First-principles data

PBEsol predicts that Sc3AlInN5 (Imm2) has a hole mass (harmonic mean over directions) of 0.462 m_e and a highest zone-centre vibration of the computed cell of 672.8 cm⁻¹.
r2SCAN predicts that ScInGa2Al2N6 (Cm) has a hole mass (harmonic mean over directions) of 1.461 m_e and an energy of mixing from ScGa3Al2N6 and ScIn3Al2N6 in the Cm structure of 20.74 meV/atom.
PBE+D3(BJ) gives SbAs₇S₁₂ (Pm) (remark: doubtful) a hole mass (harmonic mean over directions) of 0.693 m_e.
r2SCAN+rVV10 gives a free-standing 2D crystal of ordered AlTe₀.₅Se₀.₅ (R3m) (3 layers) a hole mass (harmonic mean over directions) of 2.652 m_e.
vdW-DF-cx predicts that BPC₂ (P222₁) has a hole mass (harmonic mean over directions) of 0.296 m_e.
LAK gives AlGaInP₃ (P3m1) a hole mass (harmonic mean over directions) of 0.312 m_e.
PW91 predicts that a free-standing 2D crystal of ordered Sn₀.₅Ge₀.₅S₂ has a hole mass (harmonic mean over directions) of 0.462 m_e.
BLYP predicts that W₂ZrHfN₄O₄ (Cm) has a hole mass (harmonic mean over directions) of 1.881 m_e.
PBE predicts that SnSiGe₂O₈ (P-1) (remark: doubtful) has a hole mass (harmonic mean over directions) of 2.963 m_e.
PBE gives a free-standing 2D crystal of rhombohedral germanium monoselenide (R3m) (1 layer) a hole mass (harmonic mean over directions) of 1.642 m_e.
rev-vdW-DF2 gives H₅As₂PO₁₀ (P-1) (remark: doubtful) a hole mass (harmonic mean over directions) of 4.474 m_e.
optB88-vdW predicts that Al₄Sc₄InYN₁₀ (P-1) has a hole mass (harmonic mean over directions) of 0.422 m_e.
r2SCAN gives InAl₃Sb₂As₂ (Cmm2) a hole mass (harmonic mean over directions) of 0.200 m_e and an energy of mixing from Al3InSb4 and Al3InAs4 in the P-43m structure of 35.43 meV/atom.
LAK predicts that ordered Hf₀.₈Zr₀.₂Se₂ (C2/m) has a hole mass (harmonic mean over directions) of 0.557 m_e.
PBEsol predicts that InAlGa₆N₈ (Cm) has a hole mass (harmonic mean over directions) of 0.532 m_e and an energy of mixing from Ga3AlN4 and Ga3InN4 in the Cm structure of 5.293 meV/atom.
PBEsol+U predicts that ZnCd₃Te₂S₂ (Cmm2) has a hole mass (harmonic mean over directions) of 0.179 m_e and an energy of mixing from Cd3ZnTe4 and Cd3ZnS4 in the P-43m structure of 42.49 meV/atom.